Crystal; Symmetry; Functional; Log moment slope with log volume; Hydrostatic bulk modulus [GPa]
Ti₈S₃; No. 12; r2SCAN; 4.87; 145
inverse Heusler RuFe₂Si; -; r2SCAN; 0.67; 230
IrFe₃; No. 123; r2SCAN; 0.42; 218
Cr2RuC; R3m; r2SCAN; 7.44; 224
MnGdSi; No. 129; r2SCAN; 0.25; 79.2
Sr6IrAg; P-31c; r2SCAN; 0.18; 17.0
Rh₂VTi₃; No. 123; r2SCAN; 3.20; 174
IrNi₂YB; No. 123; r2SCAN; 3.19; 176